As2Te3, sheet, -0.8% biaxial strain in its plane by CHGNet 0.3.0 (machine-learned potential) (remark: without LO-TO splitting) => maximum zone-center phonon frequency (no LO-TO splitting) 188 1/cm
rhombohedral ordered Rb0.5Li0.5NbO3 in #155 by MACE-MPA-0 (machine-learned potential) (remark: without LO-TO splitting) => maximum zone-center phonon frequency (no LO-TO splitting) 854 1/cm